Calculations on a neutral Zr vacancy in tetragonal ordered Hf0.5Zr0.5N (P4/nmm, no. 129) (32-atom cell, chemical potentials of the pure elements) with PBEsol yield a defect formation energy of 3.1 eV. Calculations on a neutral Hf interstitial in ThHf2O6 (P-31m) (27-atom cell, from the pure elements) with r2SCAN yield a defect formation energy of 4.0 eV. With PET-OMAD-S (machine-learned potential), we obtain for a neutral Hf vacancy (site 1 of 3) in Hf5ZrC6 (C2/m) (24-atom cell, from the pure elements) a defect formation energy of 9.6 eV. Calculations on a neutral Li vacancy in rock-salt LiBr (Fm-3m, no. 225) (54-atom supercell, Br-rich conditions) with PET-OMat-S (machine-learned potential) yield a defect formation energy of -1.2 eV.